DFT results

Q: What does LAK + Landauer transport give for the asymmetric 48.9° grain boundary (1 -4 0)/(-10 -2 7) (Σ51) in fcc Rh (remark: the same calculation in r2SCAN missed its lab check)?
A: The specific resistance is 0.444 fΩ m², the mean electron reflection probability (incident from the (1 -4 0) grain) is 51.5 %, the mean electron reflection probability (incident from the (-10 -2 7) grain) is 50.8 % and the Landauer conductance per area is 1.154 ×10¹⁵ S/m².

Q: What does HSE06 give for a Cr atom occupying a Ga lattice site (CrGa) in zinc-blende gallium(III) arsenide (net spin 2 μB at charge +1 and 3 μB at charge 0) (remark: may be a broken-symmetry spin state)?
A: The transition level above valence band (+1/0) is 0.06 eV and the transition level below conduction band (+1/0) is 1.29 eV.
When GaAs (F-43m) is measured, the defect level above the valence band is 0.4 eV (for Cr, donor, substitutional, absorption photoionization).

Task: estimate the TASK result for an N vacancy near the interface of Si3N4 on polar Al0.25Ga0.75N surfaces (4.0 Å into the amorphous Si3N4 from interface 2, the N face, (000-1), of Al0.25Ga0.75N against Si3N4, at a site bonded to 3 Si) (remark: one site in one model; the defect moves or rebonds away from this site; the same calculation in HSE06 missed its lab check).
Answer: transition level above valence band of Al0.25Ga0.75N (+1/-1) 2.97 eV

Task: estimate the B2GP-PLYP-D3(BJ)//ωB97X-D3(BJ) result for the dissociative (e,2e) ionization of gas-phase Pb(OH)4 to OH⁺ and neutral Pb(OH)3 (remark: not checked against measurements).
Answer: thermochemical threshold energy at 0 K 15.35 eV

Task: estimate the transition-state theory on r2SCAN+rVV10 (no better than guessing on published processes) result for the initial uptake of tetrakis(dimethylamido)molybdenum after the inhibitor aniline (100 Pa; a full layer wherever it stays) on bare TiN(100) versus amorphous Al2O3 with 7.2 OH per nm² (precursor at 10 Pa) (remark: this method missed its lab check on sticking probabilities; first steps on ideal surfaces, not a film's selectivity; one patch of a glass that a learned potential made; the limits are for a further step that takes 1 s or no time; the slab has a lower form; this approach missed its lab check on selectivity; uptake on TiN(100) is rough).
Answer: lower limit of log10 of the uptake rate on TiN(100) over that on Al2O3 (150 °C) -54.1 and upper limit of log10 of the uptake rate on TiN(100) over that on Al2O3 (150 °C) -52.7

Task: estimate the r²SCAN result for an O atom (bonded to 4 Zn; 3.19 Å from the defect) at an O vacancy (charge 0; the missing O was bonded to 1 In, 1 Ga and 1 Zn; nearest metals Ga at 1.5 Å, Zn at 1.7 Å, In at 2.4 Å, Zn at 3.2 Å and In at 3.7 Å) in amorphous In-Ga-Zn-O (In:Ga:Zn = 5:1:6) (remark: not checked against measurements; a learned potential made the glass; with the core hole its sign may differ).
Answer: initial-state O 1s binding-energy shift (relative to its element's mean in the defect-free film) 0.21 eV and initial-state O 1s binding-energy shift (relative to the same atom without the defect) -0.01 eV

Task: estimate the optB88-vdW//r2SCAN+rVV10 result for the reaction [C7H5O]* + Mo(CO)6 → [C7H5O]Mo(CO)5* + CO at a full inhibitor layer of benzaldehyde (bound by benzaldehyde → C7H5O* + ½ H2; 2.0 per nm²) on bare W(110) slab (1.48 nm² cell) (remark: not checked against measurements).
Answer: transition-state energy (relative to the separated reactants) 0.81 eV, activation barrier (from the adsorbed state) 1.30 eV, reaction energy (from the separated reactants to the adsorbed products) 0.13 eV and reaction energy (from the separated reactants to the separated products) 0.35 eV

Task: estimate the PBEsol + dilute-defect thermodynamics result for AlZr3 (Pm-3m) (0.2 at.% excess Al) (remark: the same calculation in r2SCAN missed its lab check on diffusion in compounds; a lower path may exist).
Answer: effective activation energy at 300 °C of diffusion by the divacancy, formation plus migration 6.40 eV

Task: estimate the ωB97M(2)//PBE0-D3(BJ) result for the gas-phase reaction HfEt4 + NH3 → HfEt3(NH2) + C2H6 (remark: not checked against measurements).
Answer: reaction enthalpy at 298 K -127.1 kJ/mol

Q: What does r2SCAN+rVV10 give for a surface Mo atom (bonded to H and 10 Mo, and to Si of the adsorbate; level with the adsorbate-free surface's top heavy atom; one of 2 alike) beside the adsorbed product of the step SiH2Cl2 → SiH2Cl* + Cl* on Mo(110) (clean surface) (coverage 0.89 per nm²) (remark: the product may have lower forms)?
A: The bond length Mo-H is 1.85 Å, the shortest bond length Mo-Mo is 2.70 Å, the longest bond length Mo-Mo is 3.18 Å and the bond length Mo-Si (to the adsorbate) is 2.50 Å.

Q: What does optB88-vdW//rev-vdW-DF2 give for Al(CH3)3 on Al/Ir-terminated IrAl(110) (remark: the same calculation in rev-vdW-DF2 missed its lab check on binding energies; a bond is so stretched that an adsorbate may be little more than its pieces; some starts fell apart, so it may be short-lived)?
A: The harmonic free energy of adsorption at 10 Pa (200 °C) is -0.42 eV, the harmonic free energy of adsorption at 10 Pa (300 °C) is -0.16 eV and the harmonic free energy of adsorption at 10 Pa (400 °C) is 0.10 eV.

Q: What does ωB97X-D3(BJ) give for the product complex of the gas-phase reaction CoCp2 + Si(NH2)4 → Co(NHSi(NH2)3)Cp + CpH (doublet; second reactant: a molecular model of an amino group; surface modeled: silicon nitride)?
A: The entropy at 298 K and 1 bar relative to the separated reactants is -146.5 J/(mol K), the Co-N distance (additional bond between the two reactants) is 2.00 Å, the Co-N Mayer bond order (additional bond between the two reactants) is 0.52, the total Hirshfeld charge on the first reactant's atoms is 0.02 e and the net spin population on the first reactant's atoms is 0.95.

Q: What does transition-state theory on r2SCAN+rVV10 give for the reaction O-[C3H9Si]* + HfCl4 → O-HfCl3* + [C3H9Si]Cl at a full inhibitor layer of (dimethylamino)trimethylsilane (bound by SiMe3(NMe2) + H* → SiC3H9* + C2H7N; 2.7 per nm²) on amorphous MoO3, OH coverage 4.1 nm⁻² (native MoOx model) (1.46 nm² cell, gas at 10 Pa) (remark: not checked against measurements; an unconfirmed saddle; one patch of a glass that a learned potential made; with estimated vibrations)?
A: The log10 of the net rate per site in s⁻¹, ignoring competing reactions (150 °C) is -7.0, the log10 of the net rate per site in s⁻¹, ignoring competing reactions (250 °C) is -5.8 and the log10 of the net rate per site in s⁻¹, ignoring competing reactions (350 °C) is -5.0.

Task: estimate the HSE06 on r2SCAN geometries result for an O atom (bonded to 3 Ga at 1.83 to 1.93 Å) in a-Ga2O3 (defect-free, quenched sample 4) (remark: such values missed their lab check; a learned potential made the glass).
Answer: quadrupole coupling C_Q of ¹⁷O 5.03 MHz

Task: estimate the r2SCAN-D4//ωB97X-D3(BJ) result for the dipolar dissociation (DD) channel e⁻ + IrH(CO)4 → H⁻ + [Ir(CO)4]⁺ + e⁻ (gas phase) (remark: not checked against measurements).
Answer: thermochemical threshold energy at 0 K 9.55 eV

Task: estimate the scalar-relativistic Hartree-Fock result for the Tc + Os system (two neutral atoms in free space) (lowest electronic state found, relative to the separate atoms) (remark: not checked against measurements).
Answer: interaction energy (0.35 Å apart) 10882.1 eV, interaction energy (0.4 Å apart) 7457.5 eV, interaction energy (0.45 Å apart) 5186.7 eV, interaction energy (0.5 Å apart) 3660.9 eV, interaction energy (0.6 Å apart) 1967.0 eV and interaction energy (0.7 Å apart) 1129.9 eV